| crystal | symmetry | system | functional | remark | result |
|---|---|---|---|---|---|
| electron-induced heterolytic cleavage NbOF → NbF⁺ + O⁻ in the gas phase | - | - | ωB97M-V//ωB97X-D3(BJ) | not checked against measurements; unsure, as CCSD(T) disagrees | thermochemical threshold energy at 0 K 13.09 eV |
| tetragonal (P42/nmc) ZrO2 co-doped with 12.5 at.% Y and 12.5 at.% Ta (cation basis) | - | stress-free, one quasi-random Zr24Y4Ta4O64 cell | r2SCAN meta-GGA | not checked against measurements | mean optical permittivity 4.98 |
| surface reaction SiH3N(C(CH3)(NCH3))(CH3)(ads) → Me-amd(ads) + SiH3(ads) on Ru(10-11) | - | Me-amd: N,N'-dimethylacetamidinate | harmonic transition-state theory on rev-vdW-DF2 | this method missed its lab check on barriers; it probably has a faster way to split; only an estimate, as no saddle converged; a reactant or product has no intact minimum | log10 of the backward rate constant in s⁻¹ (300 °C, per site at unit coverages) -22.3 |
| gaseous Ag(hfac)(CO) | - | hfac: hexafluoroacetylacetonato | PBE0-D3(BJ) | - | dipole moment 4.53 D; HOMO energy -7.48 eV; theoretical HOMO-LUMO gap 4.98 eV; zero-point energy 194.3 kJ/mol; standard entropy at 298 K 542 J/(mol K); harmonic wavenumber of the strongest infrared band 2241 cm-1 |
| amorphous SiO2 surface bearing 4.1 OH groups per nm² | - | tetrakis(dimethylamido)hafnium adsorbed on a full inhibitor layer of methanesulfonic acid (bound by MeSO3H + OH* → CH3SO3* + H2O; 3.4 per nm²), less one molecule per cell,, 1.45 nm² cell, gas at 10 Pa | transition-state theory on r2SCAN+rVV10 | not checked against measurements; one patch of a glass that a learned potential made; the slab has a lower form; with estimated vibrations | log10 of the equilibrium fractional coverage by the intact molecule, ignoring reactions (250 °C) -11.8 |
| H2(a) → 2 H(a) over Mo(110) predosed with Cl to 8.9 atoms/nm² | - | 1.12 nm² cell | optB88-vdW//rev-vdW-DF2 | the same calculation in rev-vdW-DF2 missed its lab check on clean surfaces' barriers; it binds differently on the clean surface | energy of the transition state less that on the clean surface, both relative to the gas 0.88 eV |
| the reaction WCl5(g) + 13/2 SiHCl3(g) → WSi2(s) + 9/2 SiCl4(g) + 13/2 HCl(g) | - | - | RPBE//rev-vdW-DF2 | this method missed its lab check, putting depositions too far uphill | electronic reaction energy 1.15 eV; reaction free energy with each gas at 1 bar (200 °C) -0.57 eV; reaction free energy with each gas at 1 bar (300 °C) -0.90 eV; reaction free energy with each gas at 1 bar (400 °C) -1.24 eV |
| SiF2 adsorbate on Mo3Si(110), Si-terminated | - | - | detailed balance with unit sticking on r2SCAN+rVV10//rev-vdW-DF2 | the same calculation in rev-vdW-DF2 missed its lab check on binding energies | log10 of the desorption rate constant in s⁻¹ (200 °C) -7.0; log10 of the desorption rate constant in s⁻¹ (300 °C) -2.9; log10 of the desorption rate constant in s⁻¹ (400 °C) -0.1 |
| amorphous InGaZnO4 | - | O atom (bonded to 1 In, 1 Ga and 1 Zn; 2.71 Å from the defect) at interstitial H (charge +1; as a hydroxyl; nearest metals Zn at 2.5 Å, Ga at 2.5 Å, In at 2.6 Å, Zn at 2.6 Å and In at 2.9 Å) | LAK on r2SCAN geometries | such values missed their lab check; a learned potential made the glass; includes a lasting rearrangement of the glass | quadrupole coupling C_Q of ¹⁷O 4.08 MHz |
| polar Pca2₁ phase of ZrO2 with 3.12 cat.% Sc and 3.12 cat.% Ta | - | stress-free, one quasi-random Zr30ScTaO64 cell | r2SCAN+rVV10 | not checked against measurements | lattice constant a 5.264 Å; lattice constant b 5.053 Å; lattice constant c 5.076 Å |
| monoclinic HfO2 | P21/c, No. 14 | defect pair of a carbon atom occupying an oxygen lattice site and a carbon atom occupying an oxygen lattice site, charge -1, spin 1/2, on the O site with 4 Hf at a mean 2.20 Å and the O site with 3 Hf at a mean 2.08 Å, about C1 symmetry, nucleus: Hf with 5 O at 2.03 to 2.46 Å and 2 C at 2.12 to 2.17 Å, 2.17 Å from the atom with the most spin | DD-PBE0 on HSE06 geometries | - | net spin on the atom (in its Voronoi cell) 0.014 electrons |
| a-In–Ga–Zn–O with cation ratio In:Ga:Zn = 2:1:1 | - | O atom (bonded to 2 In and 1 Ga; 2.67 Å from the defect) at interstitial H (charge +1; as a hydroxyl; nearest metals In at 2.5 Å, Ga at 2.7 Å, In at 2.7 Å, In at 2.8 Å and In at 3.1 Å) | LAK on r2SCAN geometries | such values missed their lab check; a learned potential made the glass | quadrupole coupling C_Q of ¹⁷O 4.54 MHz |